* Au6Ag5Cu [Immm], (001) surface, 12.1 Å film: DFT-r2SCAN γ_surf 1.02 J/m2
* La5Ir2 [C2/c], (001) surface, 10.9 Å film: MS1 (remark: doubtful: it includes the strain energy of another functional's geometry) γ_surf 0.92 J/m2
* UFeSi [Pnma], neutral vacancy on the iron sublattice, 24-atom cell: rVV10 density of states within about 0.4 eV of the Fermi energy 1.399 states/eV per atom, near-E_F spin polarization 19.24 %, total spin magnetic moment of the cell 8.18 μ_B, maximum local spin moment 1.254 μ_B
* YScInN3 [P2/m], P substituting for N (next to 3 In, 1 Sc and 2 Y), 1 in 12: r²SCAN+D3(BJ)-ATM calculated maximum gap around the Fermi energy 1.428 eV, calculated energy gap between occupied and unoccupied states 1.428 eV
* Ca3Mg7Zn2 [R-3m], gold replacing zinc, 1 in 8: DFT (LDA) (remark: doubtful: it includes the strain energy of another functional's geometry) energy of substitution -1.31 eV
* InAl3P2As2 [R3m], (11-20) surface plane, 4.0 Å film: HSE12+SOC CBM depth below vacuum 3.38 eV
* IrPtGe4, (110)-oriented slab, about 8 Å thick, with Pd for the outermost Ir: DFT-PBEsol WF 4.78 eV
* Mg4Au3Ga [P4/mmm]: r²SCAN+SOC density of states within about 0.4 eV of the Fermi energy 0.287 states/eV per atom
* Y5Ir3 [Cc]: OFR2 density of states within about 0.4 eV of the Fermi energy 0.705 states/eV per atom
* VNICl3 [P-1], nanosheet, 1 layer: r²SCAN+D3(BJ) CBM depth below vacuum 5.49 eV
* CsO [Cmce], (110) surface plane, 10.6 Å film: DFT-r2SCAN calculated bandgap energy 1.59 eV
* AgCu3Zn4 [P4/mmm]: r²SCAN+D3(BJ)-ATM density of states within about 0.4 eV of the Fermi energy 0.241 states/eV per atom